Task: estimate the r2SCAN+rVV10 result for PtAg$_2$TlBr$_8$ (P$\bar{1}$, No. 2).
Answer: 6s-projected local density of states at the Fermi level per eV per thallium atom 0.72, 6p-projected local density of states at the Fermi level per eV per thallium atom 0.018, 4d-projected local density of states at the Fermi level per eV per silver atom 0.12, 5d-projected local density of states at the Fermi level per eV per platinum atom 0.11 and 4p-projected local density of states at the Fermi level per eV per bromine atom 0.21